crystal	case	functional	remark	result
a-SiO2 with an OH site density of 4.1 sites/nm²	reaction PH2(tBu) → C4H10P* + H* (by P-H scission, with the H going to the surface's O, opening one of the surface's Si-O bonds; PH2(tBu) = (tert-butyl)phosphine), at a gas pressure of 10 Pa, in a 1.45 nm² simulation cell	transition-state theory on rev-vdW-DF2//r²SCAN+rVV10	this method missed its lab check on sticking probabilities; a lower path may exist; one patch of a glass that a learned potential made; the slab has a lower form; with estimated vibrations	E_a(from adsorbed state, 250 °C) in the Arrhenius rate law 2.36 eV; log10[k(250 °C)/s⁻¹] for the adsorbed precursor state reacting -11.6; lg(k_rev/s⁻¹), T = 250 °C 2.9; lg(r_f / s⁻¹) per site, reverse reaction excluded, T = 250 °C -17.2
W (110), bare	reaction HfCl4 → HfCl4* (between the inhibitors) at a full inhibitor layer of (dimethylamino)trimethylsilane (bound by SiMe3(NMe2) → SiC5H14N* + ½ H2; 2.0 per nm²), at a gas pressure of 10 Pa, in a 1.48 nm² simulation cell	transition-state theory on r²SCAN+rVV10	not checked against measurements; from a constrained structure, not a true saddle; the inhibitors move aside, over an unknown barrier; the top may be a constrained point on the way into the layer; with estimated vibrations	E_a(from adsorbed state, 250 °C) in the Arrhenius rate law 0.27 eV; log10 A (s⁻¹), reaction from the adsorbed state, 250 °C 12.1; log10[k(250 °C)/s⁻¹] for the adsorbed precursor state reacting 9.5; lg(k_rev/s⁻¹), T = 250 °C -3.3; log10 of the probability of reaction per gas-surface collision at 250 °C -4.3
a-Si3N4 slab terminated by NH2 (4.3 nm⁻²) and NH (4.3 nm⁻²)	reaction N-H* + MoO2Cl2 → N-MoO2Cl* + HCl at a full inhibitor layer of CF3COOH (bound by CF3COOH + NH2* → C2O2F3* + NH3; 3.4 per nm²), less one molecule per cell,, at a gas pressure of 10 Pa, in a 1.16 nm² simulation cell	transition-state theory on rev-vdW-DF2//r²SCAN+rVV10	not checked against measurements; its edge-sharing tetrahedra may be unusually reactive; one patch of a glass that a learned potential made; the slab has a lower form; with estimated vibrations	E_a(from adsorbed state, 400 °C) in the Arrhenius rate law 1.11 eV; log10[k(400 °C)/s⁻¹] for the adsorbed precursor state reacting 4.9; lg(k_rev/s⁻¹), T = 400 °C 12.8; log10 of the probability of reaction per gas-surface collision at 400 °C -7.2
a-Al2O3 with an OH site density of 7.2 sites/nm²	reaction [C6H5N]H* + Mo(NMe2)4 → [C6H5N]Mo(NMe2)3* + HNMe2 (Mo(NMe2)4 = tetrakis(dimethylamido)molybdenum) at a full inhibitor layer of aniline (bound by aniline + OH* → C6H6N* + H2O; 4.5 per nm²), less one molecule per cell,, at a gas pressure of 10 Pa, in a 1.11 nm² simulation cell	transition-state theory on optB88-vdW//r²SCAN+rVV10	not checked against measurements; an unconfirmed saddle; its electronic state is in doubt; one patch of a glass that a learned potential made; the slab has a lower form; with estimated vibrations	E_a(from adsorbed state, 250 °C) in the Arrhenius rate law 2.36 eV; log10[k(250 °C)/s⁻¹] for the adsorbed precursor state reacting -13.3; lg(k_rev/s⁻¹), T = 250 °C 9.2; log10 of the probability of reaction per gas-surface collision at 250 °C -24.0
Cu (111), bare	reaction [C2H5S]* + HfCp(NMe2)3 → NMe2* + [C2H5S]Hf(C5H5)(NMe2)2 (HfCp(NMe2)3 = (cyclopentadienyl)tris(dimethylamido)hafnium) at a full inhibitor layer of ethanethiol (bound by EtSH → C2H5S* + ½ H2; 6.1 per nm²), at a gas pressure of 10 Pa, in a 1.48 nm² simulation cell	transition-state theory on rev-vdW-DF2//r²SCAN+rVV10	not checked against measurements; a higher saddle may lie on the way; a surface atom is drawn up, over an unknown barrier; an inhibitor lifts off the surface, over an unknown barrier; an unconfirmed saddle; with estimated vibrations	E_a(from adsorbed state, 250 °C) in the Arrhenius rate law 2.51 eV; log10[k(250 °C)/s⁻¹] for the adsorbed precursor state reacting -14.4; lg(k_rev/s⁻¹), T = 250 °C 11.1; log10 of the probability of reaction per gas-surface collision at 250 °C -30.2
Ru (0001), bare	reaction AlCl3 → AlCl2* + Cl* at a full inhibitor layer of aniline (bound by aniline → C6H6N* + ½ H2; 1.9 per nm²), at a gas pressure of 10 Pa, in a 1.57 nm² simulation cell	transition-state theory on rev-vdW-DF2//r²SCAN+rVV10	not checked against measurements; an unconfirmed saddle; with estimated vibrations	E_a(from adsorbed state, 250 °C) in the Arrhenius rate law 0.17 eV; log10[k(250 °C)/s⁻¹] for the adsorbed precursor state reacting 11.4; lg(k_rev/s⁻¹), T = 250 °C 2.6; log10 of the probability of reaction per gas-surface collision at 250 °C 0.0
amorphous HfO2 with 6.7 OH per nm²	reaction O-H* + MoCl5 → O-MoCl4* + HCl at a full inhibitor layer of aniline (bound by aniline + OH* → C6H6N* + H2O; 4.2 per nm²), less one molecule per cell,, 1.19 nm² cell, gas at 10 Pa	transition-state theory on optB88-vdW//r²SCAN+rVV10	not checked against measurements; one patch of a glass that a learned potential made; with estimated vibrations	E_a(from adsorbed state, 400 °C) in the Arrhenius rate law 0.80 eV; log10[k(400 °C)/s⁻¹] for the adsorbed precursor state reacting 7.5; log10 of the probability of reaction per gas-surface collision at 400 °C -0.4
a-Ta2O5 with an OH site density of 4.7 sites/nm²	reaction O-H* + Hf(NMe2)4 → O-Hf(NMe2)3* + HNMe2 (Hf(NMe2)4 = tetrakis(dimethylamido)hafnium) at a full inhibitor layer of (dimethylamino)trimethylsilane (bound by SiMe3(NMe2) + H* → SiC3H9* + C2H7N; 3.9 per nm²), less one molecule per cell,, at a gas pressure of 10 Pa, in a 1.27 nm² simulation cell	transition-state theory on HSE06-D3(BJ)//r²SCAN+rVV10	not checked against measurements; an unconfirmed saddle; one patch of a glass that a learned potential made; the slab has a lower form; with estimated vibrations	E_a(from adsorbed state, 250 °C) in the Arrhenius rate law 0.43 eV; log10[k(250 °C)/s⁻¹] for the adsorbed precursor state reacting 5.6; lg(k_rev/s⁻¹), T = 250 °C 11.1; log10 of the probability of reaction per gas-surface collision at 250 °C -7.9